{"compound": "Li3NiH", "space_group": "Pm-3m", "method": "r2SCAN meta-GGA", "magnetization M [μ_B/atom]": 0.01}
{"compound": "LiZnF3", "space_group": "R3c", "method": "r2SCAN meta-GGA", "maximum eigenvalue of the hole effective-mass tensor [m_0]": 3.43, "DOS effective mass md* for holes [m_0]": 14.39, "energy separation between the highest and second-highest valence bands at the VBM k-point [eV]": 0.00, "minimum energy spacing between the highest and second-highest valence bands near the band edge [eV]": 0.00}